Calculated properties

At the DFT (PBEsol) level, a V_Si[0] center (next to 2 C) in Si₃C (space group Cmcm) (supercell of 32 atoms, under carbon-rich conditions) shows a defect formation energy of 3.30 eV.